DFT results

PdAu (No. 166), Ag(Au), on 1 of 16 sublattice sites by GGA-PBEsol -> energy of substitution -0.06 eV
Al3SbAs2 (Imm2), Se substituting for Sb, 1 in 5 by vdW-DF-cx (remark: doubtful: it includes the strain energy of another functional's geometry) -> energy of substitution -0.22 eV
NbNiSi (F-43m), Hf substituting for Nb, 1 in 8 by PET-MAD-S 1.6 (machine-learned potential) -> energy of substitution -1.39 eV
Y2Pt2BiSb (R3m), Te substituting for Sb, 1 in 4 by GGA-PBE -> energy of substitution 0.57 eV
ordered In0.5Ga0.5S (No. 160), Si(Ga), on 1 of 7 sublattice sites by PET-OMAD-S+D3(BJ) (machine-learned potential) -> energy of substitution 1.06 eV
ScAl2N3 (P63mc), Fe substituting for Sc, 1 in 6 by GGA-PBEsol -> energy of substitution 3.75 eV
CuIn2Al3O8 (No. 1), Ga(In) (site 2 of 2), on 1 of 4 sublattice sites by RPBE (remark: doubtful: it includes the strain energy of another functional's geometry) -> energy of substitution -0.60 eV
Sb2Se2Te (No. 160), As(Te), on 1 of 7 sublattice sites by r2SCAN+D3(BJ) -> energy of substitution 0.70 eV
TaW3Si8 (No. 69), Bi(Si) (next to 5 Si, 1 Ta and 4 W), on 1 of 16 sublattice sites by PET-OMat-S (machine-learned potential) -> energy of substitution 3.87 eV
Y2PtNiBi2 (No. 160), Au(Ni), on 1 of 4 sublattice sites by GGA-PBE -> energy of substitution 0.08 eV
TiSiO4 (No. 5), Hf(Ti), on 1 of 6 sublattice sites by r²SCAN (remark: doubtful: it includes the strain energy of another functional's geometry) -> energy of substitution -0.80 eV
cotunnite-type CaH2 (No. 62), Sc(Ca), on 1 of 8 sublattice sites by GGA-PBE -> energy of substitution 0.89 eV
2H-MoSe2, Sb(Mo), +3% (0001) epitaxial strain, dopant fraction 1/8 by LDA (remark: doubtful: it includes the strain energy of another functional's geometry) -> energy of substitution 4.10 eV
rock-salt YSb (Fm-3m), Hf substituting for Y, 1 in 16 by GGA-PBE (remark: doubtful: it includes the strain energy of another functional's geometry) -> energy of substitution 1.65 eV
GaAlSbBi (No. 160), Se(Sb), on 1 of 7 sublattice sites by LDA (remark: doubtful) -> energy of substitution -0.42 eV
Sn3S5Se (No. 156), Bi(Se), on 1 of 4 sublattice sites by PBE+D3(BJ) (remark: doubtful) -> energy of substitution 1.31 eV
ordered Sn0.25Ge0.5Si0.25O2 (No. 44), Sb(Ge) (site 1 of 2), on 1 of 6 sublattice sites by GGA-PBEsol -> energy of substitution 2.27 eV
MgZnO2 (P3m1), Li substituting for Zn (site 2 of 2), 1 in 8 by GGA-PBEsol -> energy of substitution 0.69 eV
BaSrTiSnO6 (No. 82), Ni(Ti), on 1 of 4 sublattice sites by GGA-PBEsol -> energy of substitution 8.76 eV
SrTiO3 (No. 6), Ga(Ti), on 1 of 6 sublattice sites by GGA-PBE (remark: doubtful: it includes the strain energy of another functional's geometry) -> energy of substitution 5.70 eV
Ga2Al2N3As (No. 156), Cd(Ga) (4-fold site), on 1 of 8 sublattice sites by MACE-MPA-0 (machine-learned potential) -> energy of substitution 1.32 eV
Ge7Si5 (R3), As substituting for Si (site 1 of 5), 1 in 10 by r²SCAN -> energy of substitution 0.56 eV
laitakarite (Bi4Se3) (No. 166), Sb(Bi) (next to 6 Se), on 1 of 16 sublattice sites by PBE+D3 -> energy of substitution 0.31 eV
SnSi4C3Ge2 (No. 8), As(Ge) (site 2 of 2), on 1 of 6 sublattice sites by AM05 (remark: doubtful: it includes the strain energy of another functional's geometry) -> energy of substitution -0.02 eV
Nb2W2S5Se3 (P3m1), P substituting for S (site 1 of 5), 1 in 15 by PBE+D3(BJ) -> energy of substitution 1.95 eV
ordered Sn0.5Ge0.5 (No. 156), Si(Ge) (next to 4 Ge), on 1 of 12 sublattice sites by optB88-vdW -> energy of substitution 0.30 eV
HfSeS (No. 164), I(Se) (site 1 of 2), on 1 of 16 sublattice sites by MACE-MPA-0 (machine-learned potential) (remark: doubtful: it includes the strain energy of another functional's geometry) -> energy of substitution 0.23 eV
AuBeSb (No. 36), Hg(Au), on 1 of 8 sublattice sites by MACE-MPA-0 (machine-learned potential) -> energy of substitution 0.91 eV
C54 TiSi2, Hf(Ti), on 1 of 12 sublattice sites by GGA-PBE -> energy of substitution 0.35 eV
MoVS4 (P-6m2), Fe substituting for V, 1 in 4 by rev-vdW-DF2 -> energy of substitution 1.05 eV
MoSnS4 (No. 187), Ta(Sn), on 1 of 4 sublattice sites by r2SCAN+D3(BJ) -> energy of substitution -2.53 eV
CuBiSCl2 (No. 63), Se(S), on 1 of 6 sublattice sites by PBEsol+D3(BJ) (remark: doubtful: it includes the strain energy of another functional's geometry) -> energy of substitution 0.42 eV